bare Ir(111), surface Ir atom (bonded to 9 Ir, and to Si of the adsorbate; 0.1 Å above the adsorbate-free surface's top heavy atom; one of 2 alike) beside intact adsorbed SiCl2, coverage 0.98 per nm²
functional: r²SCAN+rVV10
remark: at best metastable, as a reacted form is lower
length of the shortest iridium–iridium bond: 2.65 angstrom
length of the longest iridium–iridium bond: 2.84 angstrom
Ir–Si(ads) bond length: 2.30 angstrom